Pt impurity at the Σ5 (210)[001] symmetric tilt grain boundary in face-centered cubic Cu (substituting on the most open Cu site, one solute atom per 0.86 nm²) was studied in r2SCAN (remark: this method missed its lab check), where its segregation energy from a substitutional site in bulk Cu (negative if bound) equals -0.35 eV.